Computed values

r2SCAN, with independent particles gives SrOs2Si2 (I4/mmm) a k_film(193 nm) of 1.99, a refractive index n of the film at 193 nm of 1.86 and a thickness giving an optical density (OD) of 3 at a wavelength of 193 nm of 54 nm.

HSE gives KAlSb4 (Pnma) a calculated minimum vertical gap between the valence and conduction bands of 0.71 eV.

r²SCAN gives Mg3P2 (magnesium phosphide) (Ia-3) an electronic part of the relative permittivity at the r²SCAN level of 6.41.

r²SCAN predicts that Hg2Si3O8 (P2_1/c) has a cell volume per atom of 17.5 Å3/atom.

r²SCAN predicts that Sc5Zr2AlC6O2 (I4/mmm) has a B0 of 189 GPa.

Meep, on r2SCAN with the gap of HSE06 gives ordered RuGe0.75Si0.25 (R3) a WGP extinction ratio at 365 nm of 39.6 dB and a transmission of the wire grid at 365 nm of 63 %.

r2SCANh gives YMg5Al9C10 (P1) a high-frequency dielectric constant ε∞ of 7.63, a lowest zone-centre optical mode frequency of 151 1/cm and a highest Γ-point phonon frequency including LO–TO splitting of 825 1/cm.

r²SCAN predicts that MgTi2WN4 (P63/mmc) has a mean imaginary relative permittivity ε″ due to interband transitions in the 800–2500 nm range of 31.2, an average C_abs/V of a small sphere in water (λ = 700–1350 nm) of 12.2 μm² per μm³ and an average C_abs/V of a small sphere in water (λ = 400–700 nm) of 13.5 μm² per μm³.

r²SCAN predicts that a BaSrAuSb(101) slab (P4/nmm) has a VBM depth below vacuum of 3.18 eV.

r²SCAN predicts that the (10-13) surface of ScNbB4 (P6/mmm) has an E_vac − EF of 3.93 eV.

HSE gives Lu5Y5Ni4Pt4Au2Sn2Bi4Sb4 (I-4) a calculated minimum vertical gap between the valence and conduction bands of 0.40 eV.

Boltzmann equation in r2SCAN gives wurtzite gallium nitride (P6_3mc) (temperature: 500) an isotropic average of the lattice thermal conductivity tensor at 500 K (Boltzmann transport, r2SCAN meta-GGA) of 125.43 W/m-K, a κ_lat along the lowest-conductivity axis (T = 500 K, BTE, r²SCAN) of 125.27 W/m-K, a κL anisotropy (max/min) at 500 K from the r²SCAN phonon BTE of 1.00, a mean ratio of phonon line width to phonon frequency at 500 K (DFT-BTE, r2SCAN) of 0.30 % and a wave-like tunneling fraction of the lattice thermal conductivity at 500 K from the Boltzmann transport equation with r2SCAN of 0.00 %.